Computed values

| Crystal | Symmetry | System | Functional | Remark | Oxygen-17 hyperfine interaction tensor eigenvalue closest to zero [MHz] | Intermediate-magnitude principal value of the ¹⁷O hyperfine tensor [MHz] | ¹⁷O A-tensor eigenvalue of largest magnitude [MHz] | Core contribution to the ¹⁷O Fermi contact term [MHz] |
|---|---|---|---|---|---|---|---|---|
| ordered Hf₀.₅Zr₀.₅O₂ | Pc, #7 | complex formed by nitrogen on the oxygen site and aluminum on the hafnium site, polar orthorhombic phase, Hf and Zr in alternate (001) planes, charge -1, spin 1/2, on the O site with 2 Hf and 1 Zr at a mean 2.11 Å, about C1 symmetry, nucleus: O with 2 Hf at 2.02 to 2.16 Å and 1 Zr at 2.16 Å, 2.69 Å from the atom with the most spin | hybrid DFT (HSE06) | this charge is never the stable one | -7.92 | -8.01 | -29.6 | 5.82 |